First-principles data

At the r2SCAN level, monoclinic SrN (strontium mononitride) (space group C2/m, #12) shows an average volume per atom of 21 A^3/atom.
At the HISS level, monoclinic Zr3TiCo2Ni2Ge4 (space group Pm, #6) shows an average volume per atom of 15 A^3/atom.
According to PBEsol, orthorhombic Ca2PtAu (space group Amm2, #38) has an average volume per atom of 23 A^3/atom.
At the SevenNet-l3i5 (machine-learned potential) level, Ni4ZrTi3 (space group I4/mmm) shows an average volume per atom of 14 A^3/atom.
At the SevenNet-l3i5 (machine-learned potential) level, orthorhombic NiPt2AgCu4 (space group Pmm2, #25) shows an average volume per atom of 13 A^3/atom.
According to r2SCAN+D4, orthorhombic SrZn2Al5 (space group Immm, #71) has an average volume per atom of 19 A^3/atom.
According to PBEsol, tetragonal CdIn2SiAs4 (space group I-42m, #121) has an average volume per atom of 26 A^3/atom.
According to HSE06, triclinic Y3CuO6 (space group P-1, #2) has an average volume per atom of 13 A^3/atom.
According to PBEsol, monoclinic Sr6SeTe5 (space group C2/m, #12) has an average volume per atom of 35 A^3/atom.
At the PBEsol level, CaZn3Ge2 (space group C2/m) shows an average volume per atom of 18 A^3/atom.
According to r2SCAN, tetragonal CaAu4Cd2 (space group I4/mmm, #139) has an average volume per atom of 20 A^3/atom.
At the r2SCAN+D3(BJ) level, trigonal Hg3In2GaTe3I3 (space group P31m, #157) shows an average volume per atom of 36 A^3/atom.